DFT results

Sc4Mo4Sn3Ge [#107], using the Sc4Nb4Sn3Ge cell parameters by r²SCAN+SOC → density of states within about 0.4 eV of the Fermi level 0.820 states/eV per atom
W2Mn3CoGa2 [#107] by r2SCAN → density of states within about 0.4 eV of the Fermi level 0.464 states/eV per atom, shear modulus (Hill average) 125.9 GPa, Young's modulus (Hill average) 322.4 GPa, highest zone-centre vibration of the computed cell 324.9 cm⁻¹, Poisson's ratio (Hill average) 0.281, longitudinal speed of sound in a polycrystal 5.848 km/s
Ti3RuZn2 [#123] by PBEsol → density of states within about 0.4 eV of the Fermi level 0.619 states/eV per atom
Pt2InF8 [#12], (010) biaxial strain, ε_∥ = +3%, ε_⊥ = 0 by HISS → density of states within about 0.4 eV of the Fermi level 0.171 states/eV per atom